| Compound | System | Method | Remark | Result |
|---|---|---|---|---|
| molecular N$_{2}$ at an interstitial site in a-InGaZnO$_{4}$ with a reduced density of 5.53 g/cm³ | site next to a void, relaxing at q = 0 to an N$_{2}$ molecule with no N–metal bonds, Fermi level at the CBM, referenced to gas-phase N$_{2}$ | DD-PBE0 | a learned potential made the glass; not checked against measurements; without dispersion; one site in one model | energy required to form the defect in charge state 0 0.23 eV |
| Ti(CH3)Cp adsorbed on Al-terminated Al3Ti(110) | - | r²SCAN+rVV10//rev-vdW-DF2 | the same calculation in rev-vdW-DF2 missed its lab check | formation energy, ΔE$_{form}$, using solid Ti, CH$_{4}$ gas and H$_{2}$ gas as references 5.17 eV |